When CaAsN in P21/m is calculated with DFT-r2SCAN, the absorptive part of the interband relative permittivity at 0.5 eV is 6.4, the absorptive part of the interband relative permittivity at 0.75 eV is 4.5, the absorptive part of the interband relative permittivity at 1 eV is 4.8, the absorptive part of the interband relative permittivity at 1.25 eV is 7.2, the absorptive part of the interband relative permittivity at 1.5 eV is 9.3 and the absorptive part of the interband relative permittivity at 2 eV is 11.
When Be12Pd in I4/mmm is calculated with DFT-r2SCAN, the absorptive part of the interband relative permittivity at 0.5 eV is 37, the absorptive part of the interband relative permittivity at 0.75 eV is 35, the absorptive part of the interband relative permittivity at 1 eV is 27, the absorptive part of the interband relative permittivity at 1.25 eV is 23, the absorptive part of the interband relative permittivity at 1.5 eV is 21 and the absorptive part of the interband relative permittivity at 2 eV is 17.
We ran DFT-r2SCAN on OsScB2 in Pnma and found that its absorptive part of the interband relative permittivity at 0.5 eV is 46, its absorptive part of the interband relative permittivity at 0.75 eV is 30, its absorptive part of the interband relative permittivity at 1 eV is 19, its absorptive part of the interband relative permittivity at 1.25 eV is 17, its absorptive part of the interband relative permittivity at 1.5 eV is 25 and its absorptive part of the interband relative permittivity at 2 eV is 24.
When Ga2Cu2Zr in I4/mmm is calculated with DFT-r2SCAN, the absorptive part of the interband relative permittivity at 0.5 eV is 54, the absorptive part of the interband relative permittivity at 0.75 eV is 31, the absorptive part of the interband relative permittivity at 1 eV is 24, the absorptive part of the interband relative permittivity at 1.25 eV is 16, the absorptive part of the interband relative permittivity at 1.5 eV is 14 and the absorptive part of the interband relative permittivity at 2 eV is 14.
We ran DFT-r2SCAN on La2Ni2Cu3 in C2/m and found that its absorptive part of the interband relative permittivity at 0.5 eV is 96, its absorptive part of the interband relative permittivity at 0.75 eV is 61, its absorptive part of the interband relative permittivity at 1 eV is 38, its absorptive part of the interband relative permittivity at 1.25 eV is 27, its absorptive part of the interband relative permittivity at 1.5 eV is 23 and its absorptive part of the interband relative permittivity at 2 eV is 17.
We ran DFT-r2SCAN on Pd2NbTi in P4/mmm and found that its absorptive part of the interband relative permittivity at 0.5 eV is 88, its absorptive part of the interband relative permittivity at 0.75 eV is 56, its absorptive part of the interband relative permittivity at 1 eV is 40, its absorptive part of the interband relative permittivity at 1.25 eV is 35, its absorptive part of the interband relative permittivity at 1.5 eV is 30 and its absorptive part of the interband relative permittivity at 2 eV is 16.
When Cr2V2C3 in C2/m is calculated with DFT-r2SCAN, the absorptive part of the interband relative permittivity at 3 eV is 16 and the absorptive part of the interband relative permittivity at 5 eV is 11.
We ran DFT-r2SCAN on RhCuIn2 in P4/mmm and found that its absorptive part of the interband relative permittivity at 0.5 eV is 32, its absorptive part of the interband relative permittivity at 0.75 eV is 27, its absorptive part of the interband relative permittivity at 1 eV is 22, its absorptive part of the interband relative permittivity at 1.25 eV is 9.5, its absorptive part of the interband relative permittivity at 1.5 eV is 6.2 and its absorptive part of the interband relative permittivity at 2 eV is 9.4.